Simulation summary

compound; symmetry; case; method; remark; result
β-SiC; -; neutral carbon vacancy, periodic cell with 32 atoms; PBEsol; doubtful: the cell isn't fully relaxed; "net spin moment of the cell 1.506 μB; largest spin moment on one atom 0.089 μB"
ZrTaN2(010) slab; C2/m; d_slab = 4.6 Å; r2SCAN; -; density of states within about 0.2 eV of the Fermi level 0.637 states/eV per atom
LiMn2InTe4; I-42m; -; BLYP; -; largest spin moment on one atom 4.075 μB
Mn2PtNi; Pmmm; -; LDA; doubtful; lowest optical phonon at the zone centre (negative if imaginary) 122.4 cm⁻¹